We ran HSE06 on La₂RuP [Amm2] and found that its theoretical Eg is 0.00 eV.